Computed values

* surface-chlorinated monoclinic HfO2(-111) (Cl coverage: 9.2 atoms/nm²), reaction Hf(Me2amd)3* + Cl* → Hf vacancy + HfCl(Me2amd)3(g) (Me2amd = N,N'-dimethylacetamidinate) at a top Hf atom (originally bonded to 4 O and 3 Cl), 1.31 nm² cell: ωB97M-V//r2SCAN+rVV10 (remark: not checked against measurements; includes the strain of a crowded layer; may include a rearrangement of the surface) E_des of the etch product 2.31 eV